Computed values

1. BaBePH (space group No. 156): r2SCAN meta-GGA formation energy -0.8 eV per atom
2. CsNaZnO2 (space group No. 15): r2SCAN meta-GGA formation energy -1.5 eV per atom